We ran HSE06 on r2SCAN geometries on an O atom (bonded to 2 In and 1 Zn; 3.41 Å from the defect) at an O vacancy (charge +2; the missing O was bonded to 2 In and 1 Ga; nearest metals In at 2.2 Å, Ga at 2.3 Å, Zn at 2.8 Å and In at 3.3 Å) in low-density a-InGaZnO4 (ρ = 4.75 g/cm³) (remark: such values missed their lab check; a learned potential made the glass; includes a lasting rearrangement of the glass) and found that its ¹⁷O quadrupole coupling C_Q (eQV_zz/h) is 4.64 MHz.
When an O atom (bonded to 1 Ga and 2 Zn; 3.11 Å from the defect) at an O vacancy (charge 0; the missing O was bonded to 2 In and 1 Zn; nearest metals In at 1.3 Å, In at 2.2 Å, Zn at 2.8 Å, Ga at 3.2 Å and In at 3.5 Å) in amorphous InGaZnO_x (In/Ga/Zn molar ratio 3/1/1) is calculated with r2SCAN meta-GGA (remark: such values missed their lab check; a learned potential made the glass; includes a lasting rearrangement of the glass), the ¹⁷O quadrupole coupling C_Q (eQV_zz/h) is 4.30 MHz and the EFG asymmetry parameter η is 0.74.
We ran HSE06 on r2SCAN geometries on an O atom (bonded to 3 Zn; 2.90 Å from the defect) at interstitial H (charge -1; as a hydroxyl; nearest metals Ga at 2.4 Å, Zn at 2.4 Å, Zn at 2.6 Å, Zn at 2.7 Å and Zn at 2.9 Å) in amorphous In-Ga-Zn oxide (In:Ga:Zn = 2:1:2) (remark: such values missed their lab check; a learned potential made the glass; metals trap two of the electrons, and in HSE06 such forms are almost never as stable as charge +1; includes a lasting rearrangement of the glass) and found that its ¹⁷O quadrupole coupling C_Q (eQV_zz/h) is 3.94 MHz.
We ran HSE06 on r2SCAN geometries on an O atom (bonded to 4 In at 2.20 to 2.40 Å) in amorphous InGaZnO_x (In/Ga/Zn molar ratio 4/2/3) (quenched structure 3, no defects) (remark: such values missed their lab check; a learned potential made the glass) and found that its ¹⁷O quadrupole coupling C_Q (eQV_zz/h) is -2.64 MHz.